Calculated properties

triclinic rubidium (P1, #1), neutral vacancy (site 2 of 8), 24-atom cell
functional: DFT (PBE)
average DOS within approximately ±0.4 eV of the Fermi level: 0.902 states/eV per atom

monoclinic HfTiS$_2$Se$_2$ (Pm, #6), neutral S monovacancy (next to 2 Hf and 1 Ti), 24-atom cell
functional: PBE+D3(BJ)
remark: doubtful
average DOS within approximately ±0.4 eV of the Fermi level: 0.352 states/eV per atom

CoCuAl2 (P4/mmm)
functional: DFT-LDA
average DOS within approximately ±0.4 eV of the Fermi level: 0.468 states/eV per atom
largest on-site spin moment: 0.001 Bohr magnetons

rhombohedral GaAlAsBi (R3m, #160), neutral Ga on the As site, 28-atom cell
functional: r2SCAN meta-GGA
average DOS within approximately ±0.4 eV of the Fermi level: 0.206 states/eV per atom

monoclinic Hf$_2$ZrTiN$_4$ (P2/m, #10), neutral Hf monovacancy (site 2 of 2), 32-atom cell
functional: DFT (PBEsol)
average DOS within approximately ±0.4 eV of the Fermi level: 0.328 states/eV per atom

LiRh2Si2 (P4/mbm), neutral Si vacancy, 30-atom cell
functional: DFT (PBE)
average DOS within approximately ±0.4 eV of the Fermi level: 0.269 states/eV per atom

monoclinic HfTi$_4$N$_5$ (C2/m, #12)
functional: rev-vdW-DF2
average DOS within approximately ±0.4 eV of the Fermi level: 0.406 states/eV per atom

monoclinic HfZrAlN$_3$ (C2, #5)
functional: DFT-LDA
average DOS within approximately ±0.4 eV of the Fermi level: 0.246 states/eV per atom